Computed values

amorphous Ga-Zn oxide (Ga:Zn = 1:1), Ga atom (bonded to 4 O; 3.05 Å from the defect) at interstitial H (charge +1; as a hydroxyl; nearest metals Zn at 2.3 Å, Zn at 2.3 Å, Ga at 2.4 Å, Zn at 2.5 Å and Ga at 3.0 Å)
functional: r2SCAN
remark: such values missed their lab check; a learned potential made the glass
nuclear quadrupole coupling constant C_Q of ⁷¹Ga: -9.5 MHz
quadrupole asymmetry parameter η: 0.81

amorphous In-Ga-Zn oxide (In:Ga:Zn = 2:1:3), Ga atom (bonded to 5 O at 1.86 to 2.25 Å), defect-free, quenched sample 4
functional: LAK on r²SCAN geometries
remark: such values missed their lab check; a learned potential made the glass
nuclear quadrupole coupling constant C_Q of ⁷¹Ga: -12.0 MHz

amorphous In-Ga-O with In:Ga = 1:5, Ga atom (bonded to 4 O at 1.78 to 1.86 Å), non-defective cell, melt-quench realization 3
functional: LAK on r²SCAN geometries
remark: such values missed their lab check; a learned potential made the glass
nuclear quadrupole coupling constant C_Q of ⁷¹Ga: -16.7 MHz

amorphous Ga-Zn-O with Ga:Zn = 2:1, Ga atom (bonded to 5 O; to 4 O without the defect; 3.47 Å from the defect) at interstitial H (charge -1; as a hydroxyl; nearest metals Zn at 2.4 Å, Ga at 2.4 Å, Ga at 2.4 Å, Zn at 2.5 Å and Ga at 2.6 Å)
functional: r2SCAN
remark: such values missed their lab check; a learned potential made the glass; metals trap two of the electrons; includes a lasting rearrangement of the glass
nuclear quadrupole coupling constant C_Q of ⁷¹Ga: 13.4 MHz
quadrupole asymmetry parameter η: 0.65

amorphous Ga$_{2}$O$_{3}$ (a-Ga$_{2}$O$_{3}$), Ga atom (bonded to 5 O; 2.67 Å from the defect) at interstitial H (charge +1; as a hydroxyl; nearest metals Ga at 2.4 Å, Ga at 2.4 Å, Ga at 2.6 Å, Ga at 2.7 Å and Ga at 3.4 Å)
functional: r2SCAN
remark: such values missed their lab check; a learned potential made the glass
nuclear quadrupole coupling constant C_Q of ⁷¹Ga: -13.5 MHz
quadrupole asymmetry parameter η: 0.51

amorphous In-Ga-Zn-O (In:Ga:Zn = 1:4:1), Ga atom (bonded to 4 O; 3.72 Å from the defect) at an O vacancy (charge 0; the missing O was bonded to 1 In, 2 Ga and 1 Zn; nearest metals Ga at 1.5 Å, Zn at 1.8 Å, In at 2.3 Å, Ga at 2.8 Å and Zn at 3.1 Å)
functional: HSE06 on r²SCAN geometries
remark: such values missed their lab check; a learned potential made the glass
nuclear quadrupole coupling constant C_Q of ⁷¹Ga: 5.3 MHz

amorphous In-Ga-Zn-O (In:Ga:Zn = 4:1:1), Ga atom (bonded to 4 O at 1.84 to 1.88 Å), non-defective cell, melt-quench realization 7
functional: LAK on r²SCAN geometries
remark: such values missed their lab check; a learned potential made the glass
nuclear quadrupole coupling constant C_Q of ⁷¹Ga: 12.3 MHz

amorphous InGaZnO$_{4}$ (a-InGaZnO$_{4}$), Ga atom (bonded to 4 O; 3.99 Å from the defect) at interstitial H (charge -1; as H on metal; nearest metals In at 1.8 Å, In at 2.2 Å, Zn at 2.4 Å, Ga at 3.1 Å and Ga at 3.3 Å)
functional: HSE06 on r²SCAN geometries
remark: such values missed their lab check; a learned potential made the glass; usually not the lowest form at this charge; includes a lasting rearrangement of the glass
nuclear quadrupole coupling constant C_Q of ⁷¹Ga: -18.6 MHz

amorphous In-Ga-O with In:Ga = 2:1, Ga atom (bonded to 4 O; 2.15 Å from the defect) at an O vacancy with one H 2.6 Å away (charge -1; as H on metal; the missing O was bonded to 2 In and 1 Ga; the metals nearest to the vacant site are In at 1.4 Å, In at 1.9 Å, Ga at 2.2 Å, In at 3.4 Å and In at 3.4 Å)
functional: r2SCAN
remark: such values missed their lab check; a learned potential made the glass; metals trap two of the electrons, and in HSE06 such forms are almost never as stable as charge +1
nuclear quadrupole coupling constant C_Q of ⁷¹Ga: -8.0 MHz
quadrupole asymmetry parameter η: 0.61

amorphous Ga-Zn-O with Ga:Zn = 5:1, Ga atom (bonded to 4 O and 1 H; to 4 O without the defect; 1.76 Å from the defect) at an O vacancy with one H 2.2 Å away (charge -1; as H on metal; the missing O was bonded to 2 Ga and 1 Zn; the metals nearest to the vacant site are Ga at 1.4 Å, Ga at 1.6 Å, Zn at 2.4 Å, Ga at 2.7 Å and Zn at 3.1 Å)
functional: r2SCAN
remark: such values missed their lab check; a learned potential made the glass; metals trap two of the electrons
nuclear quadrupole coupling constant C_Q of ⁷¹Ga: 24.4 MHz
quadrupole asymmetry parameter η: 0.07

amorphous In-Ga-Zn oxide (In:Ga:Zn = 1:3:6), Ga atom (bonded to 4 O; 3.28 Å from the defect) at an O vacancy holding one H (charge +1; as H on metal; the missing O was bonded to 2 Ga and 2 Zn; nearest metals Zn at 1.8 Å, Ga at 1.9 Å, Ga at 2.4 Å, Zn at 2.4 Å and Ga at 3.5 Å)
functional: r2SCAN
remark: such values missed their lab check; a learned potential made the glass
nuclear quadrupole coupling constant C_Q of ⁷¹Ga: -17.7 MHz
quadrupole asymmetry parameter η: 0.80

amorphous In-Ga-O with In:Ga = 1:2, Ga atom (bonded to 4 O; 2.51 Å from the defect) at interstitial H (charge -1; as a hydroxyl; nearest metals Ga at 2.5 Å, In at 2.7 Å, Ga at 2.8 Å, Ga at 3.0 Å and In at 3.1 Å)
functional: HSE06 on r²SCAN geometries
remark: such values missed their lab check; a learned potential made the glass; metals trap two of the electrons, and in HSE06 such forms are almost never as stable as charge +1; the sign means little, as η is near 1
nuclear quadrupole coupling constant C_Q of ⁷¹Ga: -8.4 MHz

amorphous In-Ga-Zn-O (In:Ga:Zn = 3:2:1), Ga atom (bonded to 5 O; 3.24 Å from the defect) at interstitial H (charge +1; as a hydroxyl; nearest metals Ga at 2.4 Å, Ga at 2.6 Å, Ga at 2.6 Å, In at 2.6 Å and In at 2.9 Å)
functional: r2SCAN
remark: such values missed their lab check; a learned potential made the glass
nuclear quadrupole coupling constant C_Q of ⁷¹Ga: -25.7 MHz
quadrupole asymmetry parameter η: 0.59

amorphous In-Ga-O with In:Ga = 1:1, Ga atom (bonded to 4 O; 3.11 Å from the defect) at an O vacancy with one H 2.5 Å away (charge -1; as H on metal; the missing O was bonded to 3 In; the metals nearest to the vacant site are In at 1.6 Å, In at 1.9 Å, In at 2.2 Å, Ga at 3.2 Å and In at 3.5 Å)
functional: HSE06 on r²SCAN geometries
remark: such values missed their lab check; a learned potential made the glass; metals trap two of the electrons, and in HSE06 such forms are almost never as stable as charge +1
nuclear quadrupole coupling constant C_Q of ⁷¹Ga: 15.2 MHz

amorphous In-Ga-Zn-O (In:Ga:Zn = 10:1:1), Ga atom (bonded to 5 O; 3.78 Å from the defect) at an O vacancy holding one H (charge +1; as H on metal; the missing O was bonded to 4 In; nearest metals In at 2.0 Å, In at 2.5 Å, In at 2.6 Å, In at 3.4 Å and In at 4.2 Å)
functional: HSE06 on r²SCAN geometries
remark: such values missed their lab check; a learned potential made the glass
nuclear quadrupole coupling constant C_Q of ⁷¹Ga: 24.9 MHz

amorphous In-Ga-Zn-O (In:Ga:Zn = 5:1:6), Ga atom (bonded to 4 O; 2.63 Å from the defect) at interstitial H (charge +1; as a hydroxyl; nearest metals Ga at 2.6 Å, In at 2.7 Å, In at 2.8 Å, In at 2.9 Å and Zn at 3.3 Å)
functional: LAK on r²SCAN geometries
remark: such values missed their lab check; a learned potential made the glass
nuclear quadrupole coupling constant C_Q of ⁷¹Ga: 15.7 MHz